r2SCAN meta-GGA predicts that tetragonal BaNdAlO$_{4}$ (space group I4mm, No. 107) (remark: 4f moments left out) has a magnetic moment of 0.0 μB per atom.
r2SCAN+rVV10 predicts that triclinic ZnBiSb (space group P1, No. 1) has a magnetic moment of 0.0 μB per atom.
rev-vdW-DF2 gives tetragonal AgCuAl$_{2}$S$_{4}$ (space group I-42m, No. 121) a magnetic moment of 0.0 μB per atom.
r2SCAN+rVV10 predicts that orthorhombic SrRhP (space group Pnma, No. 62) has a magnetic moment of 0.0 μB per atom.
r2SCAN+rVV10 gives monoclinic Pd$_{3}$AgBi (space group Cm, No. 8) a magnetic moment of 0.0 μB per atom.
r2SCAN+rVV10 predicts that orthorhombic K$_{2}$S$_{5}$ (space group P2$_{1}$2$_{1}$2$_{1}$, No. 19) has a magnetic moment of 0.0 μB per atom.
r2SCAN meta-GGA gives orthorhombic Th$_{2}$Ge$_{3}$Sb (space group Cmmm, No. 65) a magnetic moment of 0.0 μB per atom.
optB86b-vdW gives Ta2MoS6 (space group Cm) a magnetic moment of 0.0 μB per atom.
r2SCAN meta-GGA predicts that tetragonal ZrMn$_{4}$Al$_{8}$ (space group I4/mmm, No. 139) has a magnetic moment of 0.7 μB per atom.
r2SCAN meta-GGA predicts that orthorhombic K$_{2}$NaInSb$_{2}$ (space group Cmce, No. 64) has a magnetic moment of 0.0 μB per atom.
r2SCAN meta-GGA gives BaCa2RhO5 (space group Immm) a magnetic moment of 0.0 μB per atom.
r2SCAN meta-GGA predicts that cubic BaSrZrNbO$_{6}$ (space group F-43m, No. 216) has a magnetic moment of 0.0 μB per atom.
r2SCAN meta-GGA predicts that orthorhombic Hf$_{2}$ZrN (space group Immm, No. 71) has a magnetic moment of 0.0 μB per atom.
r2SCAN meta-GGA gives monoclinic NaMn$_{2}$Cl$_{6}$ (space group C2/m, No. 12) a magnetic moment of 0.0 μB per atom.
r2SCAN meta-GGA predicts that orthorhombic K$_{2}$CrO$_{4}$ (space group Pnma, No. 62) has a magnetic moment of 0.0 μB per atom.
r2SCAN+rVV10 predicts that Sr4BiAsO (space group I4mm) has a magnetic moment of 0.0 μB per atom.